According to the study of adsorption in HSE06 (starting from r²SCAN's structures), a β-WB(130) slab has a HSE06 adsorption energy of O of -1.168 eV. At the r²SCAN+rVV10 level, a Nb21S8(100) slab (#87) shows a surface formation energy of 2.12 J/m². According to r²SCAN+rVV10, Nb3AsTe3 (#176) has a volume of 24.0 Å^3/atom. According to HSE06 with spin-orbit coupling where it matters, at 300 K, stannite Cu2ZnGeS4 has a HSE06 hole DOS mass of 1.14 m_0. According to r2SCAN, Ti2CP (#194) has a net magnetization of 0.00 μB/atom. At the r2SCAN level, a CaAg5In(010) slab (#62) shows a surface formation energy of 0.84 J/m². According to r2SCAN, the (001) surface of Bi8NiAl7(BO3)16 (C2) has a surface formation energy of 0.94 J/m². At the r²SCAN+U level, GaV2O6 (#8) shows a density of 3.97 g/cc and an energy relative to competing phases of 77 meV/atom.